crystal; space group; functional; remark; result
Ge7Si9; R3m; LDA; doubtful: it includes the strain energy of another functional's geometry; formation energy 0.02 eV/atom
CoRhSi₄; No. 97; WC; -; density of states within about 0.4 eV of the Fermi level 0.346 states/eV per atom
Ca₂Zn₃Si; No. 166; MACE-MPA-0 (machine-learned potential); -; formation energy -0.32 eV/atom
TaRuCo; P63/mmc; HSE06; -; "density of states within about 0.2 eV of the Fermi level 0.365 states/eV per atom; shear modulus (Hill average) 132.0 GPa; Young's modulus (Hill average) 344.1 GPa; elastic constant C11 519.2 GPa; elastic constant C12 205.1 GPa; elastic constant C13 169.7 GPa"